Calculated properties

With r²SCAN, we obtain for a Si3≡Si• dangling bond near the SiO2/Si(001) interface, model 3 (0.8 Å into the Si from interface 2, total charge 0, reaction: Si• + NH3 → Si-NH2 + H) (remark: one path at one site in one model; the bonds that change differ from those named; the released atom ends up bonded, not free; the products have a lower arrangement; not checked against measurements) an energy change from the isolated neutral dangling bond and gaseous NH3 to the final state of 0.41 eV.